At the HSEsol level, the neutral Zn_Te defect in trigonal ZnCd₃S₃Te [P3m1] (supercell of 32 atoms) shows a computed largest spacing between adjacent energy levels near the Fermi level of 0.441 eV and a computed electronic gap between occupied and empty levels of 0.441 eV.

According to DD-r2SCANH, Cd4SeTe3 [Pc] has a computed largest spacing between adjacent energy levels near the Fermi level of 1.745 eV and a computed electronic gap between occupied and empty levels of 1.745 eV.

At the RS-DDH level, the neutral Br_Cl defect in monoclinic InClBr₂ [C2] (supercell of 32 atoms) shows a computed largest spacing between adjacent energy levels near the Fermi level of 4.790 eV and a computed electronic gap between occupied and empty levels of 4.790 eV.

At the rVV10 level, P substituting for S (next to 3 Sn) in HfSnS2Se2 [C2/m] (1 in 8) (remark: doubtful: it relaxed to a cell whose proportions differ from the given one's by over 8%) shows a computed largest spacing between adjacent energy levels near the Fermi level of 0.356 eV and a computed electronic gap between occupied and empty levels of 0.000 eV.